Calculated properties

Li2GeSe2Te in Imm2, +3% biaxial strain in the (001) plane, other dimensions held
functional: DFT (r2SCAN)
mean distance to the closest neighbouring atom: 2.472 Å
minimum first-shell distance around Te: 2.703 Å
longest Te bond length in the first coordination shell: 2.947 Å

Y<sub>4</sub>Au<sub>3</sub>Zn in P4/mmm, #123
functional: r2SCAN+SOC
DOS within ~0.2 eV of E<sub>F</sub>: 0.548 states/eV per atom

NbCr<sub>2</sub>C<sub>2</sub>N in Amm2, #38
functional: DFT (PBEsol)
theoretical band gap: 0.0 eV

In<sub>2</sub>Ga<sub>3</sub>BN<sub>6</sub> in Pmm2, #25
functional: DFT (r2SCAN)
remark: without LO-TO splitting
highest Γ-point phonon frequency: 892 cm⁻¹